With r²SCAN, we obtain for cleavage along a (110) plane doped with Si at Ru sites in RuAl (ruthenium aluminide) (space group Pm-3m, cubic) (1 Si per 4 primitive 2D cells (1.99 nm⁻²), neutral cell, cleavage plane between layers 2.11 Å apart, both faces expose Ru and Al) (remark: r2SCAN probably overstates the clean faces' magnetism) a traction (at a rigid opening of 2.2 Å) of 5.28 GPa.